{"compound": "an S vacancy near the interface of amorphous HfO2 on monolayer WS2", "system": "1.5 Å into the monolayer WS2 from interface 1", "method": "HISS", "remark": "one site in one model; one charge is only metastable; the same calculation in HSE06 missed its lab check", "(-1/-2) charge transition level above the VBM of monolayer WS2 [eV]": 2.26}